Calculated properties

## SiGe:Tl (F-43m, [Tl] = 1.5×10²¹ cm⁻³, 6.25% of the Ge sublattice), ordered alloy phase, periodic dopants in the neutral charge state, undoped r2SCAN lattice vectors, spin-orbit effects omitted
DFT (r2SCAN) results
remark: not checked against measurements
scattering potential of the dopant for valence band holes (product of cell volume and r.m.s. matrix element, wave vector change 0.80 Å⁻¹, 0.36 eV from the band edge): 150 eV Å³

## heavily aluminum-doped 4H-SiC (P6_3mc) with 0.781% silicon-site substitution (3.8×10²⁰ cm⁻³), neutral dopant in a periodic supercell, hexagonal site with 4 C neighbors, undoped r2SCAN lattice parameters, 3m site symmetry, without SOC
DFT (r2SCAN) results
remark: not checked against measurements; another form is close in energy, and other methods may prefer it
scattering potential of the dopant for valence band holes (product of cell volume and r.m.s. matrix element, wave vector change 0.31 Å⁻¹, 0.06 eV from the band edge): 85 eV Å³

## V-doped 2H-WS2 (P63/mmc) with 4.17% of W sites substituted (7.7×10²⁰ cm⁻³), non-SOC calculation, bulk layered phase, ordered array of charge-neutral dopants, undoped lattice constants from r2SCAN+rVV10
TASK on r²SCAN+rVV10 geometries results
remark: not checked against measurements
scattering potential of the dopant for valence band holes (product of cell volume and r.m.s. matrix element, wave vector change 0.66 Å⁻¹, 0.67 eV from the band edge): 92 eV Å³

## Ge (Fd-3m) substitutionally doped with 1.4×10²¹ cm⁻³ Al (3.12 at.%), neutral dopants in a periodic supercell, undoped r2SCAN lattice parameters, without SOC, CBM taken at L
HSE06 on r²SCAN geometries results
remark: not checked against measurements
scattering potential of the dopant for valence band holes (product of cell volume and r.m.s. matrix element, wave vector change 0.78 Å⁻¹, 0.40 eV from the band edge): 67 eV Å³